At the r2SCAN with HSE06 band edges level, Mn on Mg's site in MgZnS2 (P-4m2) (in the growth that favours it most) shows a formation energy with Fermi level in mid gap of 0.01 eV.
At the r2SCAN with HSE06 band edges level, a Ta-on-U substitution in delta-uranyl oxide (atomic chemical potentials pinned by the products of host decomposition) (remark: The perfect crystal gains by a distortion that a defect or a carrier set off in another calculation, so it is probably unstable at 0 K, and these numbers are for the undistorted form) shows a formation energy with Fermi level in mid gap of 1.00 eV.
According to r²SCAN, Sr2Zn2O2TeSe (P3m1, trigonal) has a hole polaron mass of 1.2 m_e.
At the r2SCAN + SOC level, Zr3NbCo8 (R3m, rhombohedral) shows a magnetic anisotropy constant of 0.62 MJ/m³, a magnetic anisotropy energy of 0.080 meV per magnetic atom, a magnetic anisotropy field of 2.3 T, a magnetic hardness parameter of 1.31 and a bound on the energy product of 91 kJ/m³.
At the r2SCAN+rVV10 level, Rb2Y2USe6 (C2/m, monoclinic) shows a theoretical least direct gap of 0.87 eV.
At the r2SCAN + SOC level, Bi3SbSe6 (P21/m) (remark: The undoped crystal's own electrons and holes change the coefficient by 10 μV/K or more up to 10¹⁸ per cm³ at 600 K and up to 10¹⁹ at 900 K, and the second set's often at heavier doping and lower temperature too. Those values, of which some even have their sign reversed, hang on the gap, and on giving electrons and holes the same relaxation time. r2SCAN usually makes a gap too narrow. HSE06 gives these bands a gap of 0.86 eV) shows a undoped conductivity over relaxation time (best conducting, 300 K) of 1.8e-05 ×10¹⁸ per Ω m s and a undoped conductivity over relaxation time (second, 300 K) of 8.9e-06 ×10¹⁸ per Ω m s.
According to r2SCAN with HSE06 band edges, N vacancy in Ba2NH (R-3m) (in the growth that favours it most) (remark: further charges may be stable) has a formation energy with Fermi level at valence band top (charge +1) of -1.22 eV.
At the r2SCAN+U level, TlEuCl3 (Cmcm) shows a Curie temperature of 1.2 K, a mean field temperature of 3.3 K, a Curie Weiss temperature of 3.3 K, a magnon bandwidth of 0.48 meV, a spin wave stiffness of 0.32 meV Å² and an exchange stiffness of 0.01 pJ/m.
According to r²SCAN, Ca5NbN4F2 (Amm2) has a volume of 16.1 Å³/atom.
At the r²SCAN level, iridium-193 Mössbauer spectra of CaIr3Sn2 (P6/mmm, hexagonal) shows a quadrupole splitting (Ir) of 1.44 mm/s, a field gradient Vzz (Ir) of 9.32 ×10²¹ V/m² and a field gradient's asymmetry (Ir) of 0.18.
At the HSE level, a Ga-on-Ge substitution in Sc2GeSe4 (Fd-3m, cubic) (remark: further charges may be stable) shows a transition level above valence band (+1/-1) of 0.80 eV and a transition level below conduction band (+1/-1) of 0.45 eV.
At the r²SCAN level, Ba8In2Ga (C2/m, monoclinic) shows a Curie temperature of 146 K, a mean field temperature of 197 K and a Curie Weiss temperature of 197 K.
According to GW (G0W0@r2SCAN), La3SbO3 (C2/m) has a theoretical band gap of 1.59 eV.
According to r²SCAN, La2Ir2Cu (C2/c) has a field gradient Vzz (Ir) of -38.2 ×10²¹ V/m² and a field gradient's asymmetry (Ir) of 0.82.
According to HSE06 + SOC, mobile holes (h⁺) in 57R-carborundum (R3m, rhombohedral) has a Seebeck coefficient at 600 K (doping 1e+18 per cm³) of 700 μV/K, a Seebeck coefficient at 600 K (doping 1e+19 per cm³) of 501 μV/K, a Seebeck coefficient at 600 K (doping 1e+20 per cm³) of 305 μV/K and a Seebeck coefficient at 600 K (doping 1e+21 per cm³) of 123 μV/K.
At the r2SCAN+rVV10 level, gold-197 Mössbauer spectra of AgAuAl2Te4 (I-42m, tetragonal) shows a quadrupole splitting (Au) of -0.67 mm/s, a field gradient Vzz (Au) of -6.34 ×10²¹ V/m² and a field gradient's asymmetry (Au) of 0.00.
At the r2SCAN+rVV10 level, Tl2CaPaSe4 (P2/m, monoclinic) shows a cohesive energy of 4.45 eV/atom and a density of 6.97 g/cm³.
According to HSE06 + SOC, Ba2LaSnS5 (Cmc21) has a undoped Seebeck coefficient with scattering by density of states (300 K) of 3 μV/K, a undoped Seebeck coefficient with scattering by density of states (600 K) of 6 μV/K and a undoped Seebeck coefficient with scattering by density of states (900 K) of 9 μV/K.
At the r2SCAN + SOC level, Mn2ZnIn (P4/mmm, tetragonal) shows a magnetic anisotropy constant of -0.41 MJ/m³ and a magnetic anisotropy energy of -0.085 meV per magnetic atom.
At the r2SCAN + SOC level, YAsTe (Pnma, orthorhombic) (remark: The undoped crystal's own electrons and holes change the coefficient by 10 μV/K or more up to 10²¹ per cm³ at 300 K, up to 10²¹ at 600 K and up to 10²¹ at 900 K, and the second set's often at heavier doping and lower temperature too. Those values, of which some even have their sign reversed, hang on the overlap, and on giving electrons and holes the same relaxation time. r2SCAN can close a real gap. HSE06 gives these bands no gap) shows a undoped Seebeck coefficient (c, 300 K) of 1 μV/K, a undoped Seebeck coefficient (c, 600 K) of -9 μV/K and a undoped Seebeck coefficient (c, 900 K) of -23 μV/K.
At the r²SCAN level, osmium-189 Mössbauer spectra of K2Os(NO)(NO2)2Cl3 (P21/m, monoclinic) shows a quadrupole coupling (Os) of -3.46 mm/s, a field gradient Vzz (Os) of -4.85 ×10²¹ V/m² and a field gradient's asymmetry (Os) of 0.00.
According to r²SCAN, cubic lanthanum(III) oxide has a hole polaron mass of 8.3 m_e.
At the r2SCAN + SOC level, Hf3Co8Pd (R3m, rhombohedral) shows an orbital moments (spins along c, Pd) of 0.004 μB and an orbital moments (spins along a, Pd) of 0.006 μB.
According to r²SCAN, rubidium thiobarbiturate (RbC4O2N2H3S) (C2/m, monoclinic) (evaluated at temperature T = 300 K) has a heat capacity weighted anharmonic linewidth percent of frequency of 4.0.